Q: What does DD-PBE0 on HSE06 geometries give for Hf on In's site next to a vacancy of In in InGaZnO4 (P2/m) (Ga and Zn ordered in rows, charge -1, spin 1/2, on the In site with 6 O at a mean 2.19 Å and the In site with 6 O at a mean 2.19 Å, about C1 symmetry, nucleus: In with 6 O at 2.09 to 2.27 Å, 2.23 Å from the atom with the most spin)?
A: The indium-115 quadrupole coupling constant eQV_zz/h is 159 MHz and the net spin within the atom's Voronoi cell is -0.005 electrons.

Q: What does r2SCAN ΔSCF on r2SCAN+rVV10 geometries give for a Ru atom (in O3Ru; bonded to 3 O, and to 2 Si of the surface) of reacted RuO4 (split into O2Ru (on Si) and 2 × O (on Si)) on silicon (100) surface in the 2×1 reconstruction with one hydrogen atom bonded to each dimer atom (surface coverage 0.85 nm⁻²) (remark: its lab check passed, but had no case like this; its calibration, in a metal, may not carry over; other products may be lower; less sure, as electrons probably drifted into a level that the hole pulls down; less sure for a transition metal in a compound)?
A: The EB(Ru 3d5/2) (adsorbate-free surface E_vac = 0, calibrated to one experimental line) is 284.45 eV.

Task: estimate the r2SCAN+rVV10 result for AlCl3 adsorbed on a full inhibitor layer of aniline (bound by aniline → C6H6N* + ½ H2; 1.9 per nm²) on bare Ru(0001) (1.57 nm² cell).
Answer: shortest Cl–Ru distance between the molecule and the surface (Cl in the molecule, Ru in the surface) 2.54 Å, shortest Al–Ru distance between the molecule and the surface (Al in the molecule, Ru in the surface) 2.46 Å, z(Al, precursor) − z(top heavy atom, undisturbed layer) 0.0 Å and net charge of the adsorbed molecule by Bader charge analysis -0.10 e

Task: estimate the HSE06-D3//r2SCAN+rVV10 result for the CF2 molecule adsorbed on an amorphous Si2N2O surface bearing 1.7 NH2, 3.4 OH and 3.4 NH per square nanometer (coverage 0.85 per nm², reacted: its C on 1 N and 1 Si, inserted into a surface bond, and in the surface 1 Si-N bond opened) (remark: not checked against measurements; one small patch, and a learned potential made the glass; the surface is metastable, as it has a lower form; other products may be lower).
Answer: energy of reactive adsorption from the gas phase, negative for exothermic adsorption -2.40 eV

Task: estimate the r²SCAN result for interstitial N next to interstitial N in wurtzite GaN (P63mc) (in its lowest form at each charge) (remark: not checked against measurements).
Answer: lowest eigenvalue of the elastic dipole tensor in charge state 0 (positive for lattice expansion) 15.3 eV, P2 (q = 0), elastic dipole tensor eigenvalue with P1 ≤ P2 ≤ P3 (positive for expansion) 23.3 eV and largest principal value of the elastic dipole tensor in charge state 0 (positive for lattice expansion) 33.1 eV

Q: What does RPBE//rev-vdW-DF2 give for the dissociation of adsorbed AlHBr2 into adsorbed AlHBr and Br on the Al/Sc-terminated Al3Sc(111) surface (remark: the saddle has no imaginary mode on a rigid slab; the saddle is mainly another motion than the bond's breaking; the top lies below the separated reactants or products)?
A: The reaction barrier measured from the adsorbed reactant is -0.06 eV and the apparent activation barrier, referenced to the gas-phase reactant is -1.09 eV.

Q: What does B2GP-PLYP-D3(BJ)//ωB97X-D3(BJ) give for gaseous Ru(OH)3⁺ (triplet, cation of: trihydroxoruthenium) (remark: the singlet is spin-contaminated, so the true gap is probably about twice this)?
A: The electronic energy difference (singlet minus triplet) is 0.35 eV.

Task: estimate the CCSD(T)//PBE0-D3(BJ) result for the gas-phase reaction NbH(NMe2)4 → Nb(NMe2)3 + HNMe2 (remark: not checked against measurements; the saddle lies below the separated products; the products need a change of spin).
Answer: one-step enthalpic barrier at 298 K 151.0 kJ/mol

Q: What does ωB97M-V/SMD//B3LYP-D4 give for the aqueous cleavage of the Si-O bond of SiF3-OSO2OH (a cluster model of SiO2 in sulfuric acid) by HF2⁻ (3 further explicit waters, etchant at 1 mol/L, associative path) (remark: this method missed its lab check)?
A: The electronic energy ΔE of the prereaction complex referenced to the free reactants is -127.6 kJ/mol, the first-intermediate (adduct) electronic energy relative to the free reactants is -183.8 kJ/mol, the second-transition-state electronic energy ΔE measured from the isolated reactants (Si–O bond making) is -169.7 kJ/mol, the E_elec rel. to isolated reactants (2nd intermediate, adduct) is -196.7 kJ/mol, the electronic energy of the third transition state relative to the separated reactants (Si-O breaks and 2 H transfers) is -171.8 kJ/mol and the electronic energy of the post-reaction complex with respect to the separated reactants is -233.4 kJ/mol.

Q: What does optB88-vdW//rev-vdW-DF2 give for the CHCHCCHCHC/TiSi2(021) adsorption system (C49 phase, Si outermost layer, axes ordered a < c < b) (remark: the same calculation in rev-vdW-DF2 missed its lab check; the surface itself rearranges)?
A: The reaction energy of formation from gaseous CH4 and gaseous H2 is 6.07 eV.

Task: estimate the r2SCAN-D4/SMD//B3LYP-D4 result for the aqueous cleavage of the In-O bond of InF2(H2O)-OIn(OH)2(H2O) (a cluster model of In2O3) by F⁻ (3 further explicit waters, etchant at 1 mol/L, a path on which the metal first binds the new group) (remark: this method missed its lab check; includes the metal's uptake of water; the metal may hold too few waters; forms with a further bridge, which can be much lower, were left out).
Answer: free energy of the pre-reaction complex with respect to the isolated reactants at 25 °C -64.2 kJ/mol, free energy of the In–F bond-forming transition state TS1 relative to the isolated reactants at 25 °C -39.9 kJ/mol, relative Gibbs energy ΔG of the intermediate (bond uncleaved, incoming non-water group bound to the metal, 25 °C, separated reactants as zero) -90.8 kJ/mol, Gibbs free energy of TS2 (In–O bond cleavage) relative to the separated reactants at 25 °C -39.1 kJ/mol and relative Gibbs energy of the post-reaction complex (25 °C, separated reactants as zero) -41.0 kJ/mol

Q: What does collision-limit rate theory on ωB97M-V//ωB97X-D3(BJ) give for the gas-phase ligand exchange ScBr3 + AlCl3 → ScBr2Cl + AlBrCl2 (remark: not checked against measurements; no saddle was found, and the real rate may be far lower; the pair may be trapped as a complex)?
A: The log₁₀ of the upper-bound fraction of reactive collisions at 100 °C (infinite-pressure limit) is -0.1, the log₁₀ of the upper-bound fraction of reactive collisions at 200 °C (infinite-pressure limit) is -0.1 and the log₁₀ of the upper-bound fraction of reactive collisions at 300 °C (infinite-pressure limit) is -0.1.

Q: What does r2SCAN (VASP) give for interstitial He at the (5,3) triple Shockley stacking fault on the (0001) plane of silicon carbide (SiC) (P6_3mc) (4H structure, Zhdanov symbol written toward the silicon face, 0 charge state, energy zero at its most favorable bulk site) (remark: not checked against measurements)?
A: The defect site energy at a distance of 0.3 Å from the central plane of the fault in the cation-face direction (coordination: 4 C) is 1.094 eV, the relative defect energy ΔE at a site neighbouring 4 Si, 0.3 Å from the fault mid-plane on the anion-face side is 0.576 eV, the relative defect energy ΔE at a site with 3 silicon and 3 carbon neighbours, 2.4 Å from the fault mid-plane on the cation-face side is -0.004 eV and the defect site energy at a distance of 12.3 Å from the central plane of the fault in the cation-face direction (coordination: 4 Si) is 0.595 eV.

Task: estimate the HSE06-D3//r2SCAN+rVV10 result for HBr/AlN(10-10), clean surface (coverage 1.08 per nm², reacted: split into Br (on Al) and H (on N), 1 Br-H bond opened) (remark: not checked against measurements; other products may be lower).
Answer: energy of reactive adsorption from the gas phase, negative for exothermic adsorption -3.65 eV

Q: What does PBEsol give for Al(i) diffusion in zinc-blende gallium(III) phosphide (F-43m) (path: the lowest for long-range travel, charge +1) (remark: a rival form or path lies close; not checked against measurements)?
A: The activation volume for migration (positive when the barrier increases with pressure) is 3.2 Å3, the strain derivative of the migration barrier for biaxial strain in the (001) plane (tensile positive) is -19 meV/%, the minimum strain derivative of the migration barrier over orientations, uniaxial stress along [110] (tensile strain positive) is -45 meV/% and the highest change in migration barrier per unit tensile strain over all orientations, uniaxial stress along [110] is 27 meV/%.

Task: estimate the ωB97M(2) with measured sublimation enthalpies and rev-vdW-DF2's formation energy of the solid result for the reaction MoO2Br2(g) + 5/2 Si2H6(g) → MoSi2(s) + SiBr2(g) + 2 SiO(g) + 15/2 H2(g) (remark: the same calculation in ωB97M-V missed its lab check).
Answer: ΔHr at 298 K 0.11 eV